CaY<sub>2</sub>F<sub>8</sub> [Fmm2]; DFT-r2SCAN; spontaneous polarisation: 20.0 μC cm⁻²; upper-bound estimate of the polarization reversal barrier E<sub>b</sub>: 16.9 meV atom⁻¹; upper bound on the polar well depth: 16.9 meV atom⁻¹; upper bound on the ideal switching field: 18.0 MV/cm; excess energy of the non-polar reference phase over the polar crystal: 16.9 meV atom⁻¹
Si2BP [I-42d], at 300 K; DFT-r2SCAN; cubic anharmonic force as a percentage of the harmonic force at classical thermal displacements: 13; percent of heat-carrying phonon scattering due to four-phonon processes: 4; coherences' conductivity κ<sub>C</sub> as a percentage of total lattice thermal conductivity: 0.00
melilite-type Na<sub>2</sub>ZnV<sub>2</sub>O<sub>7</sub>, electrons; r2SCAN + spin-orbit coupling (remark: The electrons are so heavy that they may hop rather than move in bands, which the calculation assumes); maximum S²σ/τ at 300 K: 6.9 ×10¹⁰ W/(m K² s); maximum S²σ/τ at 600 K: 5.8 ×10¹⁰ W/(m K² s); maximum S²σ/τ at 900 K: 5.2 ×10¹⁰ W/(m K² s)
Mg<sub>2</sub>Ta<sub>2</sub>O<sub>7</sub> [P-1]; DFT-r2SCAN; cell volume per atom: 12.6 Å³/atom